Calculated properties

Ge4SSeTe2 (Pm), -0.5% biaxial strain in the (010) plane | HSE | calculated Eg^dir 0.494 eV
tetragonal BiNaS2 (I41/amd) | GGA-PBEsol | volume per atom 22.9 Å^3/atom